Calculated properties

crystal, space group, method, mean distance from the Co site to its first shell of neighbours [Å]
Co2B, C2/m, r2SCAN, 2.383